Calculated properties

Compound, Space group, Case, Theory, Energy per atom referenced to the Cm-ordered phase with 58% unlike pairs [meV atom⁻¹]
CdZnO2, Cm, P1 order with 54% unlike pairs, r²SCAN, 6.218